Calculated properties

Within PBEsol, Cd2SnSiO6 (R3, no. 146) ((10-10)-plane biaxial strain: -3.6%, cell clamped out of plane) is found to have an average in-plane normal stress (+ tensile, − compressive) of -14.92 GPa.
TiSi3C4 (P3m1) (-0.8% biaxial strain in the (0001) plane) was studied in GFN1-xTB (tight binding), where its average in-plane normal stress (+ tensile, − compressive) equals -3.442 GPa.
InFeNP (Pmm2, no. 25) ((001) in-plane biaxial strain of -3%) was studied in PBEsol, where its average in-plane normal stress (+ tensile, − compressive) equals -6.894 GPa.
cubic diamond (carbon) ((001) in-plane biaxial strain of +2.4%) was studied in PBEsol, where its average in-plane normal stress (+ tensile, − compressive) equals 25.90 GPa.
Within PBEsol, BaGa2As2 (P2_1/c, no. 14) ((010) in-plane biaxial strain of -3%) is found to have an average in-plane normal stress (+ tensile, − compressive) of -3.042 GPa.
Within PBEsol, corundum-type In2O3 (R-3c) (-2% biaxial strain in the (0001) plane) is found to have an average in-plane normal stress (+ tensile, − compressive) of -6.418 GPa.
SiO2 (P6222) (+2% biaxial strain in the (10-10) plane) was studied in r²SCAN, where its average in-plane normal stress (+ tensile, − compressive) equals 4.436 GPa.
Within PET-MAD-S 1.6 (machine-learned potential), PtPd2Cd (C2/m, no. 12) ((100) in-plane biaxial strain of +0.75%) is found to have an average in-plane normal stress (+ tensile, − compressive) of 1.554 GPa.
KCdSb (P4/nmm) (+2% biaxial strain in the (001) plane) was studied in PBEsol, where its average in-plane normal stress (+ tensile, − compressive) equals 0.967 GPa.
CsSnBrI2 perovskite (P4/mmm) (+1.5% biaxial strain in the (001) plane, other dimensions held) was studied in r²SCAN, where its average in-plane normal stress (+ tensile, − compressive) equals 0.663 GPa.
Within r²SCAN, indium digermanate (Fd-3m, no. 227) ((001) in-plane biaxial strain of +3.6%) is found to have an average in-plane normal stress (+ tensile, − compressive) of 14.59 GPa.
In4PAs3 (Pmm2, no. 25) ((001) in-plane biaxial strain of +3.6%) was studied in PBE, where its average in-plane normal stress (+ tensile, − compressive) equals 2.255 GPa.
YLuAl2O6 (P-3m1, no. 164) ((0001)-plane biaxial strain: -3.6%, cell clamped out of plane) was studied in PBEsol, where its average in-plane normal stress (+ tensile, − compressive) equals -17.82 GPa.
Within PBEsol, tetragonal perovskite lead titanium oxide ((001) in-plane biaxial strain of +2%) (remark: doubtful) is found to have an average in-plane normal stress (+ tensile, − compressive) of 3.791 GPa.
Within rev-vdW-DF2, WMo3Te8 (Imm2, no. 44) ((010) in-plane biaxial strain of +2%) is found to have an average in-plane normal stress (+ tensile, − compressive) of 2.820 GPa.
Within PBEsol, sinoite (disilicon dinitride oxide) ((001)-plane biaxial strain: +2.4%, cell clamped out of plane) is found to have an average in-plane normal stress (+ tensile, − compressive) of 8.973 GPa.
lutetium orthotantalate (P2/c, no. 13) ((001) in-plane biaxial strain of +3%) was studied in PBE, where its average in-plane normal stress (+ tensile, − compressive) equals 7.078 GPa.
Ni2B (I4/mcm) (+2% biaxial strain in the (100) plane) was studied in PBE (remark: doubtful), where its average in-plane normal stress (+ tensile, − compressive) equals 7.395 GPa.
Ge2SiN4 (Cc, no. 9) ((001) in-plane biaxial strain of +0.75%) was studied in PBEsol, where its average in-plane normal stress (+ tensile, − compressive) equals 3.359 GPa.
InGa3O6 (R3, no. 146) ((0001)-plane biaxial strain: +2.4%, cell clamped out of plane) was studied in GFN1-xTB (tight binding), where its average in-plane normal stress (+ tensile, − compressive) equals 6.717 GPa.
Within PBE, copper(II) oxide (P4_2/mmc, no. 131) ((001)-plane biaxial strain: +3%, cell clamped out of plane) (remark: doubtful) is found to have an average in-plane normal stress (+ tensile, − compressive) of 7.105 GPa.
Within PBE, Mg5In (P-62m, no. 189) ((0001) in-plane biaxial strain of +1.6%) is found to have an average in-plane normal stress (+ tensile, − compressive) of 1.006 GPa.
Within revPBE+D3(BJ), zinc germanium dinitride (P3m1, no. 156) ((10-10) in-plane biaxial strain of +1.6%) is found to have an average in-plane normal stress (+ tensile, − compressive) of 4.603 GPa.
Within PBEsol, CdZnSn2O6 (R3) (-2.25% biaxial strain in the (10-10) plane) is found to have an average in-plane normal stress (+ tensile, − compressive) of -5.091 GPa.
Within PBEsol, CuCrS2 (R3m) (+3% biaxial strain in the (0001) plane, other dimensions held) (remark: doubtful) is found to have an average in-plane normal stress (+ tensile, − compressive) of 5.830 GPa.
Within PBEsol, Cu2GaInSe4 (I-4, no. 82) ((001)-plane biaxial strain: +2.4%, cell clamped out of plane) is found to have an average in-plane normal stress (+ tensile, − compressive) of 3.071 GPa.
Within r²SCAN, SnWO5 (Pm, no. 6) ((010)-plane biaxial strain: +2.25%, cell clamped out of plane) is found to have an average in-plane normal stress (+ tensile, − compressive) of 6.582 GPa.
SnSi2CGe2 (I-4m2, no. 119) ((001) in-plane biaxial strain of -1.6%) was studied in r²SCAN, where its average in-plane normal stress (+ tensile, − compressive) equals -2.202 GPa.
Within r²SCAN, beta-tin(IV) nitride ((0001) in-plane biaxial strain of -2%) is found to have an average in-plane normal stress (+ tensile, − compressive) of -4.673 GPa.
cassiterite (stannic oxide) ((110) in-plane biaxial strain of +1.2%) was studied in PBE, where its average in-plane normal stress (+ tensile, − compressive) equals 4.852 GPa.
Ni6GeSi (P4/mmm, no. 123) ((001)-plane biaxial strain: -3.6%, cell clamped out of plane) was studied in PBEsol, where its average in-plane normal stress (+ tensile, − compressive) equals -22.55 GPa.
Within r²SCAN, zinc(II) sulfide (P3m1, no. 156) ((0001)-plane biaxial strain: -3.6%, cell clamped out of plane) is found to have an average in-plane normal stress (+ tensile, − compressive) of -7.909 GPa.